formula	case	method	remark	result
single P-for-Mo substitution 1.2 Å deep in the Si-terminated (10-11) slab of hexagonal MoSi2	P relaxes off the site	BEEF-vdW on rescaled rev-vdW-DF2 geometries	the same calculation in rev-vdW-DF2 missed its lab check on pure metals; a host atom moved far off its site	E_subst for P replacing Mo, with μ(P) = E(PH3, gas) − (3/2)E(H2, gas) and μ(Mo) = E(solid Mo) per atom 1.55 eV; energy of segregation from the corresponding site 4.6 Å deep to this site (negative if favorable) -2.65 eV
(111) face of rhodium with one silicon atom incorporated substitutionally in its first atomic layer	-	BEEF-vdW on rescaled rev-vdW-DF2 geometries	the same calculation in rev-vdW-DF2 missed its lab check on pure metals	substitution energy of Si for Rh relative to bulk Si and bulk Rh -1.71 eV; energy of segregation from the corresponding site 4.3 Å deep to this site (negative if favorable) -0.55 eV
Mn in place of one Mo atom 0.7 Å below the stepped Mo(321) surface	-	BEEF-vdW on rescaled rev-vdW-DF2 geometries	the same calculation in rev-vdW-DF2 missed its lab check on pure metals	substitution energy relative to an isolated Mn atom and bulk Mo -3.32 eV
Si-terminated CoSi2(111) slab with Mg substituted at one Si site 1.5 Å below the surface	-	r2SCAN+rVV10 on rescaled rev-vdW-DF2 geometries	the same calculation in rev-vdW-DF2 missed its lab check on pure metals; the thin clean slab is slightly more stable with its upper planes slid; metastable, as the impurity lies lower away from the site	substitution energy of Mg for Si relative to bulk Mg and bulk Si 1.61 eV; energy of segregation from the corresponding site 6.1 Å deep to this site (negative if favorable) 0.10 eV
N in place of one Si atom 5.3 Å below the Si-terminated ZrSi2(021) surface	axes c < a < b	rev-vdW-DF2	this method missed its lab check on pure metals	E_subst for N replacing Si, with μ(N) = E(NH3, gas) − (3/2)E(H2, gas) and μ(Si) = E(solid Si) per atom 2.93 eV
Si-terminated C54-TiSi2(111) surface with one Si atom at 3.1 Å depth replaced by Mo	axes a < b < c	RPBE on rescaled rev-vdW-DF2 geometries	the same calculation in rev-vdW-DF2 missed its lab check on pure metals; the clean surface is partly reconstructed	substitution energy of Mo for Si relative to bulk Mo and bulk Si 1.05 eV; energy of segregation from the corresponding site 4.4 Å deep to this site (negative if favorable) -0.52 eV
Ir in place of one Ru atom 4.3 Å below the Al-terminated RuAl(100) surface	-	r2SCAN+rVV10 on rescaled rev-vdW-DF2 geometries	the same calculation in rev-vdW-DF2 missed its lab check on pure metals; run without spin, though it may be magnetic	substitution energy of Ir for Ru relative to bulk Ir and bulk Ru -0.98 eV
Zn_Si defect 0.6 Å beneath the Co/Si-terminated (100) surface of CoSi	-	r2SCAN+rVV10 on rescaled rev-vdW-DF2 geometries	the same calculation in rev-vdW-DF2 missed its lab check on pure metals; the slab may have a lower magnetic state; the clean slab may be magnetic	substitution energy of Zn for Si relative to bulk Zn and bulk Si 1.12 eV
Sn in place of one Si atom 4.9 Å below the Ni/Si-terminated NiSi(111) surface	axes b < a < c	BEEF-vdW on rescaled rev-vdW-DF2 geometries	the same calculation in rev-vdW-DF2 missed its lab check on pure metals	ΔE_sub for host + α-Sn(s) → Sn-substituted host + Si(s) 1.24 eV
I in place of one Si atom in the top plane of the Si-terminated IrSi(011) surface	axes b < a < c	r2SCAN+rVV10 on rescaled rev-vdW-DF2 geometries	the same calculation in rev-vdW-DF2 missed its lab check on pure metals	incorporation energy of I in place of Si (I supplied by gaseous HI minus ½ H2, displaced atom going to crystalline Si) 0.09 eV
Pt in place of one Ru atom in the top plane of the Ru(0001) surface	-	r2SCAN+rVV10 on rescaled rev-vdW-DF2 geometries	the same calculation in rev-vdW-DF2 missed its lab check on pure metals	substitution energy of Pt for Ru relative to bulk Pt and bulk Ru -0.69 eV; energy of segregation from the corresponding site 4.2 Å deep to this site (negative if favorable) -0.60 eV
one fluorine atom incorporated on the silicon sublattice of ScSi at 2.1 Å below the scandium-terminated (010) face	axes c < a < b, F relaxes off the site	r2SCAN+rVV10 on rescaled rev-vdW-DF2 geometries	the same calculation in rev-vdW-DF2 missed its lab check on pure metals	incorporation energy of F in place of Si (F supplied by gaseous HF minus ½ H2, displaced atom going to crystalline Si) 0.00 eV; energy of segregation from the corresponding site 5.4 Å deep to this site (negative if favorable) -0.17 eV